Simulation summary

wurtzite aluminum nitride, (Zr_Al–B_Al) defect complex, charge 0, spin 1/2, about C1 symmetry, nucleus: Al with 4 N at 1.87 to 1.94 Å, 2.89 Å from the atom with the most spin / HSE06 (remark: the isotropic part lacks core polarization) / ²⁷Al isotropic hyperfine coupling constant -3.39 MHz / b(²⁷Al) = (A∥ − A_iso)/2 2.61 MHz